Relaxed structures from a DFT study of the reaction O-TaCl4* + H2O → O-TaCl3(OH)* + HCl (co-reactant's ligand exchange; following O-H* + TaCl5 → O-TaCl4* + HCl; the grafted Ta is bonded to two O of the surface) on hydroxylated monoclinic HfO2(001), with 7.6 bridging OH per nm²

They can include metastable forms, forms that only their symmetry keeps from distorting, and reference structures, such as a clean host or a free molecule. Many lattices were held, and may come from another functional. Learned potentials proposed many of the starting structures, and made any amorphous part.

A slab (4 Cl, 17 H, 32 Hf, 73 O and 1 Ta atoms), relaxed in r2SCAN+rVV10 with the first 36 atoms held:
127
Lattice="10.179 0 0 0 10.3684 0 0 0 30" pbc="T T F"
H 3.292 1.962 6
H 8.381 1.962 6.001
H 3.289 7.146 6
H 8.379 7.145 6
O 3.831 1.323 6.473
O 8.92 1.324 6.473
O 3.829 6.508 6.472
O 8.919 6.507 6.472
H 0.565 0.193 6.641
H 5.654 0.192 6.641
H 0.564 5.377 6.64
H 5.653 5.374 6.643
O 4.339 3.886 6.775
O 9.429 3.885 6.775
O 4.34 9.07 6.774
O 9.429 9.07 6.774
O 1.188 0.791 7.1
O 6.277 0.791 7.099
O 1.187 5.975 7.099
O 6.276 5.973 7.1
Hf 2.993 4.966 7.691
Hf 8.083 4.966 7.691
Hf 2.994 10.15 7.691
Hf 8.083 10.15 7.691
Hf 5.069 2.406 7.925
Hf 10.158 2.406 7.924
Hf 5.069 7.59 7.924
Hf 10.158 7.59 7.924
O 1.733 3.438 8.218
O 6.823 3.437 8.218
O 1.733 8.621 8.218
O 6.823 8.621 8.218
O 3.591 1.225 9.029
O 8.681 1.225 9.029
O 3.592 6.409 9.028
O 8.681 6.409 9.028
O 4.037 3.887 9.304
O 9.121 3.89 9.31
O 4.036 9.071 9.3
O 9.122 9.068 9.306
O 0.81 1.651 9.833
O 5.9 1.653 9.826
O 0.805 6.836 9.836
O 5.904 6.83 9.834
Hf 2.465 2.774 10.196
Hf 7.55 2.777 10.196
Hf 2.464 7.955 10.187
Hf 7.555 7.956 10.202
Hf 4.697 0.219 10.643
Hf 9.789 0.214 10.646
Hf 4.705 5.394 10.653
Hf 9.784 5.403 10.658
O 1.304 4.279 10.918
O 1.301 9.447 10.925
O 6.398 9.46 10.919
O 6.394 4.263 10.954
O 3.13 1.326 11.591
O 8.217 1.329 11.587
O 3.13 6.512 11.591
O 8.207 6.514 11.629
O 3.617 9.021 11.849
O 3.626 3.838 11.856
O 8.706 3.843 11.874
O 8.711 9.018 11.872
O 0.345 0.879 12.521
O 5.46 0.904 12.507
O 0.347 6.069 12.539
O 5.447 6.075 12.532
Hf 2.052 4.932 12.805
Hf 7.156 4.957 12.836
Hf 2.047 10.125 12.798
Hf 7.159 10.152 12.787
Hf 4.243 7.565 13.233
Hf 4.294 2.394 13.261
Hf 9.379 2.399 13.257
Hf 9.375 7.569 13.293
O 0.898 3.441 13.545
O 5.974 3.507 13.622
O 0.851 8.68 13.604
O 5.953 8.667 13.55
O 2.711 1.266 14.143
O 7.806 1.286 14.151
O 2.692 6.449 14.152
O 7.762 6.46 14.269
O 3.178 3.935 14.407
O 3.161 9.115 14.406
O 8.244 9.146 14.439
O 8.314 3.969 14.463
O 4.998 1.741 15.203
O 10.081 1.743 15.234
O 4.989 6.944 15.208
O 10.049 6.965 15.244
Hf 6.683 8.001 15.409
Hf 1.693 2.732 15.495
Hf 6.768 2.766 15.517
Hf 1.669 7.944 15.543
Hf 3.734 0.219 15.757
Hf 8.837 0.236 15.78
Hf 3.737 5.385 15.771
Hf 8.85 5.398 15.881
O 0.516 4.412 16.1
O 5.61 9.648 16.173
O 5.501 4.328 16.267
O 0.467 9.578 16.324
H 6.226 10.333 16.555
O 7.406 1.222 16.672
O 2.389 1.291 16.692
H 1.078 4.937 16.703
O 2.428 6.504 16.692
H 1.083 10.161 16.815
O 8.011 3.822 16.94
O 7.358 6.572 16.892
O 2.847 3.858 16.957
O 2.938 9.038 16.951
O 8.016 8.971 17.018
H 5.665 4.338 17.254
H 3.409 8.427 17.526
H 3.312 3.301 17.59
H 7.672 3.765 17.855
Cl 9.829 6.291 18.27
Ta 7.86 7.733 18.391
Cl 5.711 8.421 19.012
Cl 5.904 3.839 19.166
H 6.892 5.322 19.6
O 7.351 6.207 19.887
Cl 9.056 8.964 19.945
H 6.773 6.548 20.583

A slab (4 Cl, 17 H, 32 Hf, 73 O and 1 Ta atoms), relaxed in r2SCAN+rVV10 with the first 36 atoms held:
127
Lattice="10.179 0 0 0 10.3684 0 0 0 30" pbc="T T F"
H 3.292 1.962 6
H 8.381 1.962 6.001
H 3.289 7.146 6
H 8.379 7.145 6
O 3.831 1.323 6.473
O 8.92 1.324 6.473
O 3.829 6.508 6.472
O 8.919 6.507 6.472
H 0.565 0.193 6.641
H 5.654 0.192 6.641
H 0.564 5.377 6.64
H 5.653 5.374 6.643
O 4.339 3.886 6.775
O 9.429 3.885 6.775
O 4.34 9.07 6.774
O 9.429 9.07 6.774
O 1.188 0.791 7.1
O 6.277 0.791 7.099
O 1.187 5.975 7.099
O 6.276 5.973 7.1
Hf 2.993 4.966 7.691
Hf 8.083 4.966 7.691
Hf 2.994 10.15 7.691
Hf 8.083 10.15 7.691
Hf 5.069 2.406 7.925
Hf 10.158 2.406 7.924
Hf 5.069 7.59 7.924
Hf 10.158 7.59 7.924
O 1.733 3.438 8.218
O 6.823 3.437 8.218
O 1.733 8.621 8.218
O 6.823 8.621 8.218
O 3.591 1.225 9.029
O 8.681 1.225 9.029
O 3.592 6.409 9.028
O 8.681 6.409 9.028
O 4.037 3.887 9.304
O 9.121 3.89 9.31
O 4.036 9.071 9.3
O 9.122 9.068 9.306
O 0.81 1.652 9.833
O 5.9 1.653 9.826
O 0.805 6.837 9.837
O 5.904 6.83 9.834
Hf 2.465 2.774 10.196
Hf 7.55 2.777 10.196
Hf 2.464 7.955 10.187
Hf 7.555 7.956 10.202
Hf 4.697 0.219 10.643
Hf 9.789 0.213 10.646
Hf 4.705 5.394 10.654
Hf 9.784 5.402 10.658
O 1.304 4.28 10.917
O 1.301 9.448 10.924
O 6.398 9.46 10.919
O 6.394 4.263 10.954
O 3.13 1.326 11.591
O 8.217 1.329 11.587
O 3.13 6.512 11.591
O 8.207 6.514 11.629
O 3.617 9.021 11.848
O 3.626 3.838 11.856
O 8.706 3.842 11.873
O 8.711 9.018 11.871
O 0.344 0.877 12.522
O 5.459 0.904 12.506
O 0.346 6.068 12.54
O 5.446 6.074 12.532
Hf 2.052 4.932 12.805
Hf 7.156 4.957 12.836
Hf 2.047 10.126 12.798
Hf 7.159 10.152 12.786
Hf 4.243 7.565 13.233
Hf 4.293 2.394 13.261
Hf 9.379 2.4 13.256
Hf 9.374 7.569 13.293
O 0.899 3.439 13.543
O 5.974 3.507 13.622
O 0.851 8.679 13.603
O 5.952 8.667 13.55
O 2.71 1.267 14.143
O 7.806 1.286 14.15
O 2.692 6.45 14.152
O 7.761 6.46 14.269
O 3.178 3.936 14.406
O 3.161 9.116 14.406
O 8.244 9.146 14.437
O 8.314 3.969 14.461
O 4.997 1.741 15.202
O 10.08 1.744 15.234
O 4.988 6.945 15.209
O 10.047 6.968 15.246
Hf 6.683 8.002 15.409
Hf 1.692 2.733 15.494
Hf 6.768 2.766 15.517
Hf 1.668 7.944 15.542
Hf 3.734 0.219 15.757
Hf 8.836 0.237 15.779
Hf 3.737 5.385 15.771
Hf 8.849 5.398 15.881
O 0.516 4.415 16.096
O 5.609 9.648 16.174
O 5.5 4.329 16.268
O 0.468 9.58 16.32
H 6.226 10.334 16.556
O 7.405 1.222 16.671
O 2.386 1.289 16.692
H 1.08 4.947 16.693
O 2.425 6.501 16.692
H 1.085 10.167 16.808
O 8.011 3.823 16.937
O 7.358 6.575 16.893
O 2.847 3.856 16.957
O 2.938 9.037 16.95
O 8.017 8.972 17.014
H 5.667 4.338 17.254
H 3.41 8.426 17.525
H 3.311 3.299 17.59
H 7.67 3.765 17.853
Cl 9.823 6.282 18.275
Ta 7.863 7.737 18.392
Cl 5.722 8.441 19.021
Cl 5.92 3.827 19.166
H 6.905 5.318 19.595
O 7.338 6.214 19.883
Cl 9.073 8.967 19.933
H 6.727 6.551 20.552

A slab (4 Cl, 17 H, 32 Hf, 73 O and 1 Ta atoms), relaxed in r2SCAN+rVV10 with the first 36 atoms held:
127
Lattice="10.179 0 0 0 10.3684 0 0 0 30" pbc="T T F"
H 3.292 1.962 6
H 8.381 1.962 6.001
H 3.289 7.146 6
H 8.379 7.145 6
O 3.831 1.323 6.473
O 8.92 1.324 6.473
O 3.829 6.508 6.472
O 8.919 6.507 6.472
H 0.565 0.193 6.641
H 5.654 0.192 6.641
H 0.564 5.377 6.64
H 5.653 5.374 6.643
O 4.339 3.886 6.775
O 9.429 3.885 6.775
O 4.34 9.07 6.774
O 9.429 9.07 6.774
O 1.188 0.791 7.1
O 6.277 0.791 7.099
O 1.187 5.975 7.099
O 6.276 5.973 7.1
Hf 2.993 4.966 7.691
Hf 8.083 4.966 7.691
Hf 2.994 10.15 7.691
Hf 8.083 10.15 7.691
Hf 5.069 2.406 7.925
Hf 10.158 2.406 7.924
Hf 5.069 7.59 7.924
Hf 10.158 7.59 7.924
O 1.733 3.438 8.218
O 6.823 3.437 8.218
O 1.733 8.621 8.218
O 6.823 8.621 8.218
O 3.591 1.225 9.029
O 8.681 1.225 9.029
O 3.592 6.409 9.028
O 8.681 6.409 9.028
O 4.037 3.887 9.304
O 9.122 3.889 9.308
O 4.036 9.072 9.301
O 9.123 9.069 9.305
O 0.81 1.65 9.832
O 5.898 1.654 9.832
O 0.806 6.835 9.835
O 5.902 6.833 9.836
Hf 2.465 2.772 10.196
Hf 7.552 2.776 10.196
Hf 2.465 7.954 10.187
Hf 7.554 7.957 10.201
Hf 4.696 0.218 10.646
Hf 9.789 0.213 10.647
Hf 4.705 5.394 10.653
Hf 9.784 5.401 10.655
O 1.305 4.277 10.919
O 6.395 4.264 10.949
O 1.3 9.446 10.925
O 6.399 9.464 10.919
O 3.13 1.326 11.59
O 8.214 1.327 11.593
O 3.128 6.51 11.593
O 8.209 6.512 11.622
O 3.617 9.018 11.848
O 3.626 3.837 11.857
O 8.708 3.837 11.867
O 8.71 9.018 11.868
O 0.346 0.879 12.52
O 5.451 0.896 12.523
O 0.348 6.068 12.536
O 5.443 6.068 12.534
Hf 2.049 4.931 12.805
Hf 7.157 4.954 12.83
Hf 2.049 10.127 12.796
Hf 7.157 10.151 12.789
Hf 4.244 7.562 13.235
Hf 4.298 2.403 13.264
Hf 9.372 2.394 13.259
Hf 9.376 7.571 13.285
O 0.892 3.44 13.548
O 5.954 8.658 13.542
O 5.981 3.499 13.62
O 0.851 8.686 13.606
O 2.715 1.267 14.144
O 7.797 1.286 14.164
O 2.686 6.451 14.154
O 7.771 6.461 14.25
O 3.176 3.937 14.407
O 8.314 3.971 14.444
O 3.164 9.117 14.405
O 8.248 9.149 14.43
O 10.077 1.728 15.235
O 4.98 1.787 15.241
O 4.986 6.936 15.216
O 10.058 6.965 15.237
Hf 6.69 7.999 15.405
Hf 1.686 2.724 15.491
Hf 6.776 2.76 15.532
Hf 1.669 7.949 15.54
Hf 3.733 0.225 15.755
Hf 8.828 0.219 15.796
Hf 3.721 5.389 15.774
Hf 8.865 5.393 15.859
O 0.526 4.404 16.108
O 5.606 9.66 16.149
O 5.518 4.371 16.327
O 0.459 9.568 16.337
H 6.222 10.328 16.558
O 7.407 1.22 16.687
O 2.389 1.292 16.695
H 1.076 4.917 16.73
O 2.422 6.507 16.699
O 7.341 6.539 16.841
H 1.072 10.145 16.838
O 7.991 3.843 16.911
H 6.123 4.918 16.858
O 2.938 9.044 16.948
O 2.858 3.847 16.953
O 7.978 8.922 16.99
H 3.34 3.249 17.532
H 3.42 8.437 17.519
H 7.97 3.629 17.894
Cl 9.814 6.276 18.273
Ta 7.841 7.683 18.403
Cl 5.671 8.367 18.982
O 7.28 6.145 19.714
Cl 7.797 3.434 19.803
H 7.573 5.052 19.764
Cl 9.032 9.001 19.867
H 6.43 6.215 20.165

A slab (4 Cl, 17 H, 32 Hf, 73 O and 1 Ta atoms), relaxed in r2SCAN+rVV10 with the first 36 atoms held:
127
Lattice="10.179 0 0 0 10.3684 0 0 0 30" pbc="T T F"
H 3.292 1.962 6
H 8.381 1.962 6.001
H 3.289 7.146 6
H 8.379 7.145 6
O 3.831 1.323 6.473
O 8.92 1.324 6.473
O 3.829 6.508 6.472
O 8.919 6.507 6.472
H 0.565 0.193 6.641
H 5.654 0.192 6.641
H 0.564 5.377 6.64
H 5.653 5.374 6.643
O 4.339 3.886 6.775
O 9.429 3.885 6.775
O 4.34 9.07 6.774
O 9.429 9.07 6.774
O 1.188 0.791 7.1
O 6.277 0.791 7.099
O 1.187 5.975 7.099
O 6.276 5.973 7.1
Hf 2.993 4.966 7.691
Hf 8.083 4.966 7.691
Hf 2.994 10.15 7.691
Hf 8.083 10.15 7.691
Hf 5.069 2.406 7.925
Hf 10.158 2.406 7.924
Hf 5.069 7.59 7.924
Hf 10.158 7.59 7.924
O 1.733 3.438 8.218
O 6.823 3.437 8.218
O 1.733 8.621 8.218
O 6.823 8.621 8.218
O 3.591 1.225 9.029
O 8.681 1.225 9.029
O 3.592 6.409 9.028
O 8.681 6.409 9.028
O 4.037 3.887 9.304
O 9.122 3.889 9.31
O 4.036 9.073 9.301
O 9.123 9.069 9.304
O 0.811 1.65 9.831
O 5.898 1.655 9.833
O 0.807 6.834 9.834
O 5.902 6.834 9.836
Hf 2.465 2.772 10.195
Hf 7.551 2.777 10.199
Hf 2.465 7.954 10.187
Hf 7.555 7.959 10.2
Hf 4.696 0.219 10.647
Hf 9.788 0.215 10.647
Hf 4.706 5.395 10.653
Hf 9.785 5.401 10.655
O 1.304 4.274 10.921
O 6.397 4.265 10.949
O 1.3 9.447 10.925
O 6.399 9.465 10.919
O 3.13 1.328 11.59
O 8.214 1.328 11.596
O 3.131 6.51 11.592
O 8.211 6.513 11.62
O 3.618 9.019 11.848
O 3.627 3.838 11.858
O 8.708 3.839 11.876
O 8.711 9.021 11.864
O 0.348 0.885 12.519
O 5.449 0.896 12.526
O 0.352 6.073 12.53
O 5.446 6.069 12.533
Hf 2.05 4.933 12.804
Hf 7.159 4.956 12.833
Hf 2.05 10.128 12.795
Hf 7.156 10.152 12.79
Hf 4.25 7.564 13.236
Hf 4.298 2.407 13.265
Hf 9.371 2.39 13.268
Hf 9.379 7.575 13.277
O 5.958 8.659 13.542
O 0.885 3.449 13.556
O 5.983 3.5 13.62
O 0.854 8.69 13.604
O 2.715 1.269 14.143
O 7.79 1.285 14.174
O 2.691 6.452 14.152
O 7.779 6.466 14.244
O 3.175 3.938 14.406
O 3.166 9.118 14.405
O 8.255 9.15 14.423
O 8.307 3.974 14.461
O 10.076 1.721 15.238
O 4.98 1.798 15.247
O 4.993 6.936 15.215
O 10.071 6.956 15.222
Hf 6.7 8.003 15.411
Hf 1.681 2.727 15.491
Hf 6.776 2.76 15.538
Hf 1.675 7.951 15.539
Hf 3.73 0.23 15.752
Hf 8.82 0.208 15.807
Hf 3.728 5.392 15.771
Hf 8.875 5.41 15.856
O 0.521 4.395 16.128
O 5.601 9.67 16.13
O 5.531 4.378 16.332
O 0.456 9.564 16.335
H 6.21 10.316 16.574
O 7.419 1.241 16.707
O 2.393 1.302 16.698
O 2.437 6.514 16.696
H 1.074 4.896 16.757
H 6.14 4.941 16.844
O 7.357 6.532 16.829
H 1.066 10.134 16.847
O 8.003 3.851 16.937
O 2.933 9.055 16.949
O 2.862 3.855 16.954
O 7.955 8.921 16.974
H 3.342 3.237 17.512
H 3.429 8.452 17.514
H 8.093 3.589 17.876
Cl 9.874 6.351 18.241
Ta 7.838 7.661 18.421
Cl 5.631 8.342 18.922
O 7.35 6.191 19.692
Cl 8.988 9.077 19.839
H 7.878 4.809 19.887
Cl 8.246 3.487 19.996
H 6.503 6.218 20.151

A slab (4 Cl, 17 H, 32 Hf, 73 O and 1 Ta atoms), relaxed in r2SCAN+rVV10 with the first 36 atoms held:
127
Lattice="10.179 0 0 0 10.3684 0 0 0 30" pbc="T T F"
H 3.292 1.962 6
H 8.381 1.962 6.001
H 3.289 7.146 6
H 8.379 7.145 6
O 3.831 1.323 6.473
O 8.92 1.324 6.473
O 3.829 6.508 6.472
O 8.919 6.507 6.472
H 0.565 0.193 6.641
H 5.654 0.192 6.641
H 0.564 5.377 6.64
H 5.653 5.374 6.643
O 4.339 3.886 6.775
O 9.429 3.885 6.775
O 4.34 9.07 6.774
O 9.429 9.07 6.774
O 1.188 0.791 7.1
O 6.277 0.791 7.099
O 1.187 5.975 7.099
O 6.276 5.973 7.1
Hf 2.993 4.966 7.691
Hf 8.083 4.966 7.691
Hf 2.994 10.15 7.691
Hf 8.083 10.15 7.691
Hf 5.069 2.406 7.925
Hf 10.158 2.406 7.924
Hf 5.069 7.59 7.924
Hf 10.158 7.59 7.924
O 1.733 3.438 8.218
O 6.823 3.437 8.218
O 1.733 8.621 8.218
O 6.823 8.621 8.218
O 3.591 1.225 9.029
O 8.681 1.225 9.029
O 3.592 6.409 9.028
O 8.681 6.409 9.028
O 4.037 3.887 9.303
O 9.12 3.887 9.311
O 4.039 9.073 9.3
O 9.121 9.069 9.309
O 0.81 1.65 9.831
O 5.898 1.657 9.834
O 0.808 6.833 9.832
O 5.901 6.836 9.835
Hf 2.466 2.77 10.192
Hf 7.552 2.777 10.2
Hf 2.465 7.955 10.184
Hf 7.55 7.963 10.204
Hf 4.703 0.216 10.649
Hf 9.787 0.217 10.648
Hf 4.704 5.395 10.65
Hf 9.783 5.403 10.653
O 1.299 4.27 10.919
O 6.397 4.267 10.947
O 1.302 9.453 10.914
O 6.405 9.47 10.928
O 3.135 1.328 11.59
O 8.211 1.33 11.604
O 3.131 6.509 11.588
O 8.209 6.518 11.617
O 3.62 9.017 11.841
O 3.622 3.839 11.854
O 8.704 3.839 11.882
O 8.709 9.031 11.882
O 0.348 0.885 12.519
O 5.451 0.893 12.533
O 0.347 6.07 12.523
O 5.45 6.07 12.525
Hf 2.04 4.925 12.8
Hf 7.158 4.956 12.83
Hf 2.048 10.122 12.788
Hf 7.167 10.162 12.818
Hf 4.251 7.559 13.225
Hf 4.287 2.402 13.257
Hf 9.362 2.381 13.274
Hf 9.376 7.577 13.274
O 5.971 8.653 13.536
O 0.871 3.452 13.565
O 5.973 3.507 13.616
O 0.867 8.667 13.575
O 2.703 1.261 14.138
O 2.697 6.441 14.141
O 7.785 1.295 14.196
O 7.779 6.463 14.237
O 3.163 3.928 14.403
O 3.172 9.109 14.392
O 8.305 3.963 14.481
O 8.266 9.158 14.484
O 10.066 1.716 15.235
O 4.956 1.808 15.232
O 4.992 6.929 15.201
O 10.085 6.927 15.188
Hf 6.689 8.011 15.401
Hf 1.679 2.715 15.494
Hf 6.74 2.773 15.532
Hf 1.687 7.927 15.512
Hf 3.725 0.22 15.744
Hf 3.721 5.382 15.765
Hf 8.885 5.408 15.837
Hf 8.836 0.242 15.9
O 5.596 9.667 16.126
O 0.508 4.37 16.151
O 5.516 4.383 16.345
O 0.468 9.505 16.266
H 6.206 10.363 16.516
O 7.284 1.232 16.695
O 2.403 1.296 16.696
O 2.44 6.502 16.691
H 1.054 4.853 16.798
H 6.119 5.012 16.784
O 7.316 6.491 16.789
H 1.046 10.056 16.828
O 2.925 9.042 16.938
O 2.855 3.845 16.952
O 8 3.853 16.976
O 7.922 8.872 17.074
H 3.345 3.223 17.497
H 3.417 8.436 17.502
H 7.739 4.02 17.895
O 9.504 0.822 18.008
Cl 9.886 6.471 18.172
H 8.762 1.395 18.262
Ta 7.705 7.559 18.414
H 9.501 0.093 18.658
Cl 5.524 8.219 18.911
Cl 7.165 5.556 19.667
Cl 8.756 8.846 20.083

A slab (4 Cl, 17 H, 32 Hf, 73 O and 1 Ta atoms), relaxed in r2SCAN+rVV10 with the first 36 atoms held:
127
Lattice="10.179 0 0 0 10.3684 0 0 0 30" pbc="T T F"
H 3.292 1.962 6
H 8.381 1.962 6.001
H 3.289 7.146 6
H 8.379 7.145 6
O 3.831 1.323 6.473
O 8.92 1.324 6.473
O 3.829 6.508 6.472
O 8.919 6.507 6.472
H 0.565 0.193 6.641
H 5.654 0.192 6.641
H 0.564 5.377 6.64
H 5.653 5.374 6.643
O 4.339 3.886 6.775
O 9.429 3.885 6.775
O 4.34 9.07 6.774
O 9.429 9.07 6.774
O 1.188 0.791 7.1
O 6.277 0.791 7.099
O 1.187 5.975 7.099
O 6.276 5.973 7.1
Hf 2.993 4.966 7.691
Hf 8.083 4.966 7.691
Hf 2.994 10.15 7.691
Hf 8.083 10.15 7.691
Hf 5.069 2.406 7.925
Hf 10.158 2.406 7.924
Hf 5.069 7.59 7.924
Hf 10.158 7.59 7.924
O 1.733 3.438 8.218
O 6.823 3.437 8.218
O 1.733 8.621 8.218
O 6.823 8.621 8.218
O 3.591 1.225 9.029
O 8.681 1.225 9.029
O 3.592 6.409 9.028
O 8.681 6.409 9.028
O 4.037 3.886 9.302
O 9.119 3.885 9.31
O 4.038 9.074 9.303
O 9.12 9.068 9.31
O 0.814 1.645 9.825
O 5.898 1.655 9.835
O 0.811 6.83 9.822
O 5.903 6.834 9.835
Hf 2.467 2.768 10.192
Hf 7.55 2.778 10.201
Hf 2.463 7.954 10.184
Hf 7.548 7.965 10.206
Hf 9.787 0.218 10.647
Hf 4.705 5.394 10.648
Hf 9.781 5.406 10.649
Hf 4.703 0.217 10.654
O 1.299 4.268 10.913
O 1.297 9.445 10.923
O 6.402 9.468 10.934
O 6.393 4.262 10.953
O 3.135 1.328 11.597
O 8.211 1.332 11.606
O 3.136 6.512 11.583
O 8.207 6.519 11.618
O 3.624 3.835 11.853
O 8.701 3.848 11.882
O 3.617 9.022 11.851
O 8.709 9.035 11.885
O 0.36 0.901 12.502
O 5.452 0.895 12.54
O 0.362 6.096 12.494
O 5.448 6.069 12.526
Hf 2.043 4.937 12.784
Hf 7.153 4.953 12.838
Hf 2.044 10.123 12.794
Hf 7.169 10.16 12.827
Hf 4.262 7.566 13.227
Hf 4.289 2.399 13.265
Hf 9.357 2.379 13.267
Hf 9.368 7.57 13.273
O 5.974 8.659 13.544
O 0.855 3.485 13.563
O 5.966 3.502 13.63
O 0.852 8.686 13.592
O 2.706 6.445 14.13
O 2.697 1.264 14.154
O 7.781 1.296 14.201
O 7.774 6.466 14.233
O 3.159 3.937 14.391
O 3.169 9.116 14.412
O 8.295 3.958 14.489
O 8.267 9.156 14.497
O 10.113 6.859 15.144
O 10.085 1.699 15.175
O 4.994 6.935 15.197
O 4.932 1.809 15.268
Hf 6.69 8.019 15.42
Hf 1.672 2.746 15.46
Hf 6.741 2.759 15.549
Hf 1.685 7.9 15.493
Hf 3.672 0.231 15.779
Hf 3.739 5.384 15.756
Hf 8.87 5.409 15.846
Hf 8.848 0.252 15.916
O 5.55 9.668 16.133
O 0.483 4.333 16.202
O 5.527 4.387 16.348
O 0.405 9.391 16.288
H 6.168 10.342 16.534
O 7.317 1.219 16.709
O 2.311 1.316 16.726
O 2.454 6.495 16.682
H 1.041 4.826 16.832
H 6.127 5.024 16.782
O 7.323 6.494 16.774
O 2.869 3.844 16.934
O 8.004 3.834 16.99
O 2.862 9.054 16.972
O 7.887 8.884 17.095
H 0.894 9.656 17.082
H 3.367 3.223 17.471
H 3.391 8.44 17.497
H 0.609 1.235 17.711
O 9.834 1.023 17.834
H 7.705 4.03 17.895
H 9.379 1.822 18.136
Cl 9.885 6.512 18.156
Ta 7.686 7.576 18.443
Cl 5.457 8.139 18.861
Cl 7.162 5.508 19.614
Cl 8.635 8.777 20.159

A slab (4 Cl, 17 H, 32 Hf, 73 O and 1 Ta atoms), relaxed in r2SCAN+rVV10 with the first 36 atoms held:
127
Lattice="10.179 0 0 0 10.3684 0 0 0 30" pbc="T T F"
H 3.292 1.962 6
H 8.381 1.962 6.001
H 3.289 7.146 6
H 8.379 7.145 6
O 3.831 1.323 6.473
O 8.92 1.324 6.473
O 3.829 6.508 6.472
O 8.919 6.507 6.472
H 0.565 0.193 6.641
H 5.654 0.192 6.641
H 0.564 5.377 6.64
H 5.653 5.374 6.643
O 4.339 3.886 6.775
O 9.429 3.885 6.775
O 4.34 9.07 6.774
O 9.429 9.07 6.774
O 1.188 0.791 7.1
O 6.277 0.791 7.099
O 1.187 5.975 7.099
O 6.276 5.973 7.1
Hf 2.993 4.966 7.691
Hf 8.083 4.966 7.691
Hf 2.994 10.15 7.691
Hf 8.083 10.15 7.691
Hf 5.069 2.406 7.925
Hf 10.158 2.406 7.924
Hf 5.069 7.59 7.924
Hf 10.158 7.59 7.924
O 1.733 3.438 8.218
O 6.823 3.437 8.218
O 1.733 8.621 8.218
O 6.823 8.621 8.218
O 3.591 1.225 9.029
O 8.681 1.225 9.029
O 3.592 6.409 9.028
O 8.681 6.409 9.028
O 4.036 3.887 9.307
O 9.124 3.89 9.311
O 4.037 9.072 9.298
O 9.123 9.07 9.303
O 0.808 1.655 9.835
O 5.897 1.657 9.832
O 0.804 6.839 9.839
O 5.9 6.835 9.837
Hf 2.462 2.778 10.199
Hf 7.551 2.777 10.196
Hf 2.466 7.955 10.186
Hf 7.555 7.957 10.197
Hf 4.694 0.219 10.644
Hf 9.787 0.214 10.644
Hf 4.705 5.394 10.653
Hf 9.792 5.398 10.66
O 1.314 4.285 10.926
O 6.401 4.27 10.942
O 1.302 9.453 10.917
O 6.399 9.468 10.911
O 3.127 1.33 11.591
O 8.213 1.331 11.593
O 3.128 6.508 11.595
O 8.213 6.512 11.62
O 3.615 9.016 11.839
O 3.631 3.841 11.867
O 8.713 3.839 11.877
O 8.704 9.021 11.86
O 0.341 0.874 12.522
O 5.443 0.893 12.521
O 5.444 6.062 12.533
O 0.347 6.058 12.551
Hf 2.065 4.938 12.828
Hf 7.153 4.945 12.831
Hf 2.052 10.132 12.788
Hf 7.151 10.154 12.781
Hf 4.24 7.555 13.233
Hf 4.292 2.408 13.267
Hf 9.384 2.396 13.261
Hf 9.364 7.569 13.267
O 0.923 3.415 13.534
O 5.95 8.661 13.534
O 6.003 3.462 13.593
O 0.845 8.683 13.586
O 2.717 1.273 14.146
O 7.809 1.276 14.164
O 2.693 6.465 14.166
O 7.758 6.454 14.237
O 3.204 3.957 14.445
O 3.157 9.128 14.384
O 8.242 9.147 14.424
O 8.31 3.961 14.468
O 10.079 1.735 15.242
O 4.999 1.756 15.234
O 4.974 6.948 15.204
O 10.013 6.999 15.226
Hf 6.689 7.995 15.393
Hf 1.692 2.735 15.489
Hf 6.786 2.729 15.513
Hf 1.641 7.953 15.511
Hf 3.737 0.208 15.744
Hf 8.844 0.208 15.788
Hf 3.729 5.422 15.871
Hf 8.86 5.417 15.852
O 0.516 4.435 16.038
O 5.553 4.321 16.25
O 5.611 9.639 16.17
O 0.482 9.592 16.33
H 1.104 5.087 16.501
O 2.206 6.427 16.646
H 6.224 10.3 16.589
O 7.434 1.212 16.701
O 2.386 1.26 16.691
H 6.124 4.873 16.808
O 7.312 6.56 16.828
H 1.108 10.206 16.776
O 8.001 3.84 16.946
O 2.974 8.977 16.918
O 2.828 3.816 16.976
O 8.019 8.906 17.004
H 3.54 8.392 17.434
H 3.329 3.185 17.501
H 7.917 3.77 17.903
O 4.337 6.094 17.97
Cl 9.785 6.233 18.238
Ta 7.807 7.69 18.416
H 3.513 6.173 18.469
H 5.08 5.914 18.589
Cl 5.851 8.732 19.13
Cl 6.896 5.753 19.67
Cl 9.138 8.803 19.943
